Simulation summary

| Crystal | Space group | System | Method | Remark | Hf-177 isotropic HFCC [MHz] | Axial part (A∥ − A_iso)/2 of the ¹⁷⁷Hf hyperfine tensor [MHz] |
|---|---|---|---|---|---|---|
| monoclinic HfO2 | P21/c | C on O's site next to Mg on Hf's site, charge +1, spin 1/2, on the O site with 3 Hf at a mean 2.08 Å, about C1 symmetry, nucleus: Hf with 7 O at 2.01 to 2.27 Å and 1 C at 2.66 Å, 2.66 Å from the atom with the most spin | r2SCAN on HSE06 geometries | the isotropic part lacks core polarization | 20.9 | 1.12 |